Computed values

According to LAK on r2SCAN geometries, a Zn atom (bonded to 4 O; 3.99 Å from the defect) at interstitial H (charge +1; as a hydroxyl; nearest metals In at 2.6 Å, In at 2.7 Å, In at 2.8 Å, Ga at 2.8 Å and In at 2.9 Å) in amorphous In-Ga-Zn oxide (In:Ga:Zn = 3:1:2) (remark: such values missed their lab check; a learned potential made the glass) has an electric quadrupole interaction constant C_Q(⁶⁷Zn) of 18.0 MHz.
At the r2SCAN with semicore states level, a Zn atom (bonded to 4 O at 1.89 to 2.03 Å) (the lower in coupling of 2 such) in non-crystalline In–Ga–Zn oxide with [In]:[Ga]:[Zn] = 1:3:6 (undefected host, quenched structure no. 3) (remark: such values missed their lab check; a learned potential made the glass) shows an electric quadrupole interaction constant C_Q(⁶⁷Zn) of -22.9 MHz.
According to HSE06 on r2SCAN geometries, a Zn atom (bonded to 5 O; to 4 O without the defect; 3.46 Å from the defect) at interstitial H (charge -1; as H on metal; nearest metals Zn at 1.7 Å, In at 1.9 Å, Zn at 2.7 Å, In at 2.9 Å and Ga at 3.3 Å) in a-InGaZnO4 (remark: such values missed their lab check; a learned potential made the glass; usually not the lowest form at this charge; includes a lasting rearrangement of the glass; the sign means little, as η is near 1) has an electric quadrupole interaction constant C_Q(⁶⁷Zn) of 12.6 MHz.
According to HSE06 on r2SCAN geometries, a Zn atom (bonded to 5 O; 2.89 Å from the defect) at interstitial H (charge -1; as a hydroxyl; nearest metals Zn at 2.3 Å, Zn at 2.4 Å, Zn at 2.5 Å, Zn at 2.7 Å and Zn at 2.9 Å) in amorphous In-Zn-O with In:Zn = 1:3 (remark: such values missed their lab check; a learned potential made the glass; it may ionize in a larger cell; metals trap two of the electrons, and in HSE06 such forms are almost never as stable as charge +1; includes a lasting rearrangement of the glass) has an electric quadrupole interaction constant C_Q(⁶⁷Zn) of 24.6 MHz.
At the HSE06 on r2SCAN geometries level, a Zn atom (bonded to 5 O; 2.41 Å from the defect) at interstitial H (charge -1; as a hydroxyl; nearest metals Zn at 2.3 Å, Zn at 2.4 Å, Ga at 2.5 Å, In at 2.7 Å and In at 3.0 Å) in non-crystalline In–Ga–Zn oxide with [In]:[Ga]:[Zn] = 1:2:1 (remark: such values missed their lab check; a learned potential made the glass; metals trap two of the electrons, and in HSE06 such forms are almost never as stable as charge +1) shows an electric quadrupole interaction constant C_Q(⁶⁷Zn) of 17.3 MHz.
According to DFT-r2SCAN, a Zn atom (bonded to 4 O; 3.30 Å from the defect) at an O vacancy holding one H (charge -1; as H on metal; the missing O was bonded to 3 In; nearest metals In at 1.4 Å, In at 2.1 Å, In at 2.3 Å, Zn at 2.9 Å and Zn at 3.3 Å) in amorphous In-Ga-Zn oxide (In:Ga:Zn = 4:2:3) (remark: such values missed their lab check; a learned potential made the glass; it may ionize in a larger cell; metals trap two of the electrons, and in HSE06 such forms are almost never as stable as charge +1) has an electric quadrupole interaction constant C_Q(⁶⁷Zn) of 25.9 MHz and an EFG asymmetry parameter η of 0.69.
According to DFT-r2SCAN, a Zn atom (bonded to 4 O at 1.96 to 2.05 Å) in amorphous Ga-Zn-O with Ga:Zn = 1:1 (undefected host, quenched structure no. 1) (remark: such values missed their lab check; a learned potential made the glass) has an electric quadrupole interaction constant C_Q(⁶⁷Zn) of 20.6 MHz and an EFG asymmetry parameter η of 0.24.
According to HSE06 on r2SCAN geometries, a Zn atom (bonded to 4 O; 3.29 Å from the defect) at an O vacancy holding one H (charge +1; as H on metal; the missing O was bonded to 1 In, 1 Ga and 1 Zn; nearest metals Zn at 1.8 Å, Ga at 2.0 Å, In at 2.7 Å, Zn at 3.3 Å and Zn at 3.4 Å) in non-crystalline In–Ga–Zn oxide with [In]:[Ga]:[Zn] = 5:1:6 (remark: such values missed their lab check; a learned potential made the glass) has an electric quadrupole interaction constant C_Q(⁶⁷Zn) of 43.3 MHz.
According to DFT-r2SCAN, a Zn atom (bonded to 4 O; 3.78 Å from the defect) at an O vacancy (charge 0; the missing O was bonded to 1 In, 1 Ga and 2 Zn; nearest metals In at 1.5 Å, Ga at 1.8 Å, Zn at 1.8 Å, Zn at 2.8 Å and Ga at 3.7 Å) in non-crystalline In–Ga–Zn oxide with [In]:[Ga]:[Zn] = 2:1:1 (remark: such values missed their lab check; a learned potential made the glass) has an electric quadrupole interaction constant C_Q(⁶⁷Zn) of 12.1 MHz and an EFG asymmetry parameter η of 0.42.
According to DFT-r2SCAN, a Zn atom (bonded to 4 O; 2.92 Å from the defect) at an O vacancy (charge 0; the missing O was bonded to 1 In and 3 Zn; nearest metals Zn at 1.7 Å, Zn at 1.8 Å, Zn at 2.1 Å, In at 2.2 Å and Zn at 2.9 Å) in amorphous In-Zn oxide (In:Zn = 1:5) (remark: such values missed their lab check; a learned potential made the glass; it may ionize in a larger cell) has an electric quadrupole interaction constant C_Q(⁶⁷Zn) of 26.1 MHz and an EFG asymmetry parameter η of 0.86.
According to LAK on r2SCAN geometries, a Zn atom (bonded to 4 O; 3.82 Å from the defect) at an O vacancy (charge +2; the missing O was bonded to 4 Zn; nearest metals Zn at 2.3 Å, Zn at 2.7 Å, Zn at 2.8 Å, Zn at 3.4 Å and Zn at 3.7 Å) in amorphous Ga-Zn-O with Ga:Zn = 1:5 (remark: such values missed their lab check; a learned potential made the glass) has an electric quadrupole interaction constant C_Q(⁶⁷Zn) of -26.3 MHz.
At the HSE06 on r2SCAN geometries level, a Zn atom (bonded to 5 O at 1.93 to 2.41 Å) in amorphous In-Zn-O with In:Zn = 5:1 (undefected host, quenched structure no. 1) (remark: such values missed their lab check; a learned potential made the glass) shows an electric quadrupole interaction constant C_Q(⁶⁷Zn) of 30.9 MHz.
According to DFT-r2SCAN, a Zn atom (bonded to 4 O; 3.74 Å from the defect) at an O vacancy holding one H (charge -1; as H on metal; the missing O was bonded to 3 In and 1 Ga; nearest metals Ga at 1.7 Å, In at 2.4 Å, In at 2.6 Å, In at 2.9 Å and In at 3.4 Å) in non-crystalline In–Ga–Zn oxide with [In]:[Ga]:[Zn] = 3:1:1 (remark: such values missed their lab check; a learned potential made the glass; it may ionize in a larger cell; metals trap two of the electrons, and in HSE06 such forms are almost never as stable as charge +1; includes a lasting rearrangement of the glass) has an electric quadrupole interaction constant C_Q(⁶⁷Zn) of 39.7 MHz and an EFG asymmetry parameter η of 0.22.
At the DFT-r2SCAN level, a Zn atom (bonded to 4 O; 3.82 Å from the defect) at an O vacancy (charge 0; the missing O was bonded to 4 Zn; nearest metals Zn at 1.5 Å, Zn at 1.8 Å, Zn at 1.9 Å, Zn at 3.2 Å and Zn at 3.3 Å) in non-crystalline In–Ga–Zn oxide with [In]:[Ga]:[Zn] = 1:1:4 (remark: such values missed their lab check; a learned potential made the glass) shows an electric quadrupole interaction constant C_Q(⁶⁷Zn) of 22.5 MHz and an EFG asymmetry parameter η of 0.59.
According to HSE06 on r2SCAN geometries, a Zn atom (bonded to 4 O; 3.51 Å from the defect) at an O vacancy (charge +2; the missing O was bonded to 2 In, 1 Ga and 1 Zn; nearest metals In at 2.3 Å, In at 2.3 Å, Zn at 2.5 Å, Ga at 2.9 Å and In at 3.3 Å) in amorphous In-Ga-Zn oxide (In:Ga:Zn = 5:1:3) (remark: such values missed their lab check; a learned potential made the glass; the structure isn't a minimum in HSE06; includes a lasting rearrangement of the glass) has an electric quadrupole interaction constant C_Q(⁶⁷Zn) of 36.6 MHz.
According to DFT-r2SCAN, a Zn atom (bonded to 5 O; to 4 O without the defect; 3.16 Å from the defect) at an O vacancy holding one H (charge -1; as H on metal; the missing O was bonded to 2 In and 2 Zn; nearest metals Zn at 1.9 Å, In at 1.9 Å, Zn at 2.3 Å, In at 2.6 Å and Zn at 3.7 Å) in non-crystalline In–Ga–Zn oxide with [In]:[Ga]:[Zn] = 2:1:3 (remark: such values missed their lab check; a learned potential made the glass; it may ionize in a larger cell; metals trap two of the electrons, and in HSE06 such forms are almost never as stable as charge +1) has an electric quadrupole interaction constant C_Q(⁶⁷Zn) of -18.0 MHz and an EFG asymmetry parameter η of 0.25.
At the DFT-r2SCAN level, a Zn atom (bonded to 4 O; 3.78 Å from the defect) at an O vacancy holding two H (charge +2; as one H on metal and a hydroxyl; the missing O was bonded to 1 In, 1 Ga and 2 Zn; nearest metals Zn at 1.8 Å, Zn at 2.0 Å, Ga at 2.2 Å, In at 2.9 Å and Zn at 3.3 Å) in non-crystalline In–Ga–Zn oxide with [In]:[Ga]:[Zn] = 2:1:2 (remark: such values missed their lab check; a learned potential made the glass) shows an electric quadrupole interaction constant C_Q(⁶⁷Zn) of 16.6 MHz and an EFG asymmetry parameter η of 0.59.
At the DFT-r2SCAN level, a Zn atom (bonded to 4 O; 3.46 Å from the defect) at an O vacancy holding one H (charge +1; as H on metal; the missing O was bonded to 2 In and 1 Zn; nearest metals Zn at 1.9 Å, In at 1.9 Å, In at 2.1 Å, Zn at 3.4 Å and Zn at 3.5 Å) in amorphous In-Zn-O with In:Zn = 1:1 (remark: such values missed their lab check; a learned potential made the glass) shows an electric quadrupole interaction constant C_Q(⁶⁷Zn) of 23.7 MHz and an EFG asymmetry parameter η of 0.69.
At the DFT-r2SCAN level, a Zn atom (bonded to 3 O; 3.37 Å from the defect) at an O vacancy holding one H (charge +1; as H on metal; the missing O was bonded to 2 Ga and 1 Zn; nearest metals Ga at 1.7 Å, Ga at 1.9 Å, Zn at 2.0 Å, In at 3.2 Å and Zn at 3.4 Å) in non-crystalline In–Ga–Zn oxide with [In]:[Ga]:[Zn] = 1:1:2 (remark: such values missed their lab check; a learned potential made the glass; the sign means little, as η is near 1) shows an electric quadrupole interaction constant C_Q(⁶⁷Zn) of 47.9 MHz and an EFG asymmetry parameter η of 0.93.
At the r2SCAN with semicore states level, a Zn atom (bonded to 5 O at 1.98 to 2.27 Å) in amorphous In-Ga-Zn oxide (In:Ga:Zn = 2:2:1) (defect-free, quenched sample 4) (remark: such values missed their lab check; a learned potential made the glass) shows an electric quadrupole interaction constant C_Q(⁶⁷Zn) of -16.4 MHz.
According to HSE06 on r2SCAN geometries, a Zn atom (bonded to 4 O at 1.88 to 2.09 Å) in amorphous In-Ga-Zn oxide (In:Ga:Zn = 1:3:2) (defect-free, quenched sample 2) (remark: such values missed their lab check; a learned potential made the glass; the sign means little, as η is near 1) has an electric quadrupole interaction constant C_Q(⁶⁷Zn) of 24.2 MHz.